First-principles data

[DFT (PBEsol)] Ta2Nb2Mn [I4/mmm, tetragonal], Ta-site Ti, substitution level 1/10: average DOS within approximately ±0.4 eV of the Fermi level = 0.916 states/eV per atom